Simulation summary

hydroxylated monoclinic HfO2(-111), with 2.3 terminal OH and 2.3 bridging OH per nm², reaction Co(CO)3(NO) → Co(CO)2(NO)* + CO (neutral ligand's displacement), 1.31 nm² cell | r2SCAN+rVV10 | transition-state interatomic distance of the Co–O bond made in the reaction 2.10 Å | transition-state interatomic distance of the Co–C bond broken in the reaction 2.50 Å | ν_i(TS), lower bound 127 1/cm